Simulation summary

homogeneous gas-phase protolytic reaction between HfCl4 and N2H4 producing Hf(NH2NH)Cl3 and HCl
functional: transition-state theory with Eckart tunneling on r2SCAN-D4//ωB97X-D3(BJ)
remark: the same calculation in ωB97M-V missed its lab check on rates
log10 of the rate constant in cm³ molecule⁻¹ s⁻¹ (100 °C, high-pressure limit): -15.6
log10 of the rate constant in cm³ molecule⁻¹ s⁻¹ (200 °C, high-pressure limit): -15.2
log10 of the rate constant in cm³ molecule⁻¹ s⁻¹ (300 °C, high-pressure limit): -14.9
log10 of the rate constant in cm³ molecule⁻¹ s⁻¹ (400 °C, high-pressure limit): -14.6

gas-phase oxidative addition Ir(EtCp) + CH4 → IrH(EtCp)(CH3)
functional: transition-state theory with Eckart tunneling on PW6B95-D3(BJ)//ωB97X-D3(BJ)
remark: the same calculation in ωB97M-V missed its lab check on rates; needs a change of spin, so may be far slower; overstated, as the saddle lies below the reactants; may be far slower at low pressure; strong spin-orbit coupling is left out
log10 of the rate constant in cm³ molecule⁻¹ s⁻¹ (100 °C, singlet path, high-pressure limit): -9.3
log10 of the rate constant in cm³ molecule⁻¹ s⁻¹ (200 °C, singlet path, high-pressure limit): -9.3
log10 of the rate constant in cm³ molecule⁻¹ s⁻¹ (300 °C, singlet path, high-pressure limit): -9.6
log10 of the rate constant in cm³ molecule⁻¹ s⁻¹ (400 °C, singlet path, high-pressure limit): -10.1

gas-phase abstraction from IrCl3 by CH3 to form IrCl2 and CH3Cl
functional: transition-state theory with Eckart tunneling on r2SCAN-D4//ωB97X-D3(BJ)
remark: not checked against measurements; overstated, as the saddle lies below the reactants; strong spin-orbit coupling is left out
log10 of the rate constant in cm³ molecule⁻¹ s⁻¹ (100 °C, high-pressure limit): -15.3
log10 of the rate constant in cm³ molecule⁻¹ s⁻¹ (200 °C, high-pressure limit): -14.9
log10 of the rate constant in cm³ molecule⁻¹ s⁻¹ (300 °C, high-pressure limit): -14.7
log10 of the rate constant in cm³ molecule⁻¹ s⁻¹ (400 °C, high-pressure limit): -14.5

homogeneous gas-phase protolytic reaction between MoO2F2 and CH3OH producing MoO2(CH3O)F and HF
functional: transition-state theory with Eckart tunneling on PBE0-D3(BJ)//ωB97X-D3(BJ)
remark: the same calculation in ωB97M-V missed its lab check on rates
log10 of the rate constant in cm³ molecule⁻¹ s⁻¹ (100 °C, high-pressure limit): -15.4
log10 of the rate constant in cm³ molecule⁻¹ s⁻¹ (200 °C, high-pressure limit): -15.2
log10 of the rate constant in cm³ molecule⁻¹ s⁻¹ (300 °C, high-pressure limit): -15.0
log10 of the rate constant in cm³ molecule⁻¹ s⁻¹ (400 °C, high-pressure limit): -14.9

the gas-phase protolysis Si(CH3)3(N(CH3)2) + HCOOH → Si(CH3)3(OCHO) + HN(CH3)2
functional: transition-state theory with Eckart tunneling on ωB97M-V//ωB97X-D3(BJ)
remark: this method missed its lab check on rates; overstated, as the saddle lies below the reactants
log10 of the rate constant in cm³ molecule⁻¹ s⁻¹ (100 °C, high-pressure limit): -17.5
log10 of the rate constant in cm³ molecule⁻¹ s⁻¹ (200 °C, high-pressure limit): -17.1
log10 of the rate constant in cm³ molecule⁻¹ s⁻¹ (300 °C, high-pressure limit): -16.9
log10 of the rate constant in cm³ molecule⁻¹ s⁻¹ (400 °C, high-pressure limit): -16.7

vapor-phase ligand metathesis of Si(CH3)4 with BH3 giving SiH(CH3)3 and BH2CH3
functional: transition-state theory with Eckart tunneling on PBE0-D3(BJ)//ωB97X-D3(BJ)
remark: not checked against measurements
log10 of the rate constant in cm³ molecule⁻¹ s⁻¹ (100 °C, high-pressure limit): -18.8
log10 of the rate constant in cm³ molecule⁻¹ s⁻¹ (200 °C, high-pressure limit): -17.6
log10 of the rate constant in cm³ molecule⁻¹ s⁻¹ (300 °C, high-pressure limit): -16.9
log10 of the rate constant in cm³ molecule⁻¹ s⁻¹ (400 °C, high-pressure limit): -16.3

the gas-phase insertion TiBr4 + SiCl2 → Ti(SiBrCl2)Br3
functional: transition-state theory with Eckart tunneling on r2SCAN-D4//ωB97X-D3(BJ)
remark: the same calculation in ωB97M-V missed its lab check on rates; part of the path wasn't followed, so the barrier may be higher; may be far slower at low pressure
log10 of the rate constant in cm³ molecule⁻¹ s⁻¹ (100 °C, high-pressure limit): -17.3
log10 of the rate constant in cm³ molecule⁻¹ s⁻¹ (200 °C, high-pressure limit): -16.7
log10 of the rate constant in cm³ molecule⁻¹ s⁻¹ (300 °C, high-pressure limit): -16.2
log10 of the rate constant in cm³ molecule⁻¹ s⁻¹ (400 °C, high-pressure limit): -15.9

homogeneous gas-phase protolytic reaction between MoF5 and HCl producing MoClF4 and HF
functional: transition-state theory with Eckart tunneling on ωB97M-V//ωB97X-D3(BJ)
remark: this method missed its lab check on rates
log10 of the rate constant in cm³ molecule⁻¹ s⁻¹ (100 °C, high-pressure limit): -14.5
log10 of the rate constant in cm³ molecule⁻¹ s⁻¹ (200 °C, high-pressure limit): -14.3
log10 of the rate constant in cm³ molecule⁻¹ s⁻¹ (300 °C, high-pressure limit): -14.1
log10 of the rate constant in cm³ molecule⁻¹ s⁻¹ (400 °C, high-pressure limit): -13.9